First-principles data

formula, space group, system, functional, result
ordered MoS1.25Se0.5Te0.25, #6, "2D form, 1 layer", r²SCAN+D3(BJ)-ATM+SOC, cleavage energy 0.3 J/m2
HfTaNb, #129, -, r2SCAN meta-GGA, density of states within about 0.4 eV of the Fermi level 1.370 states/eV per atom